Simulation summary

Crystal & Symmetry & Case & Functional & Result \\
\hline
Ca$_2$Pd$_2$Al$_2$SiGe & Pm & 2/2 superlattice & r²SCAN & mean distance from Ge to its 6 nearest neighbours 2.721 Å; mean distance from Si to its 6 nearest neighbours 2.638 Å \\
Ir2SiGeP2 & Pm & 2 + 2 superlattice & r²SCAN & mean distance from Ge to its 6 nearest neighbours 2.614 Å; mean distance from Si to its 6 nearest neighbours 2.574 Å \\
Mg$_2$SiGeO$_6$ & Amm2 & 2/2 superlattice & r²SCAN & mean distance from Ge to its 6 nearest neighbours 1.895 Å \\
CoIr$_2$PdSi$_2$Ge$_2$ & Pm & 1/1 superlattice & r²SCAN & mean distance from Ge to its 6 nearest neighbours 2.491 Å; mean distance from Si to its 6 nearest neighbours 2.473 Å \\
Sc4SnGeS2 & P2/c & 2 + 2 superlattice & GGA-PBEsol & mean distance from Ge to its 6 nearest neighbours 2.784 Å; mean distance from Sn to its 6 nearest neighbours 2.879 Å \\